Cs₂WClBr₅ (space group No. 107), K substitutional on Cs, site fraction 1/8 by HISS (remark: doubtful: it relaxed to a cell whose proportions differ from the given one's by over 8%) => mean density of states in a window of roughly ±0.4 eV centred on EF 0.007 states/eV per atom
Ba3Pb5 (space group Cmcm), Ga substituting for Pb (11-fold site), 1 in 20 by DFT (r2SCAN) => mean density of states in a window of roughly ±0.4 eV centred on EF 0.460 states/eV per atom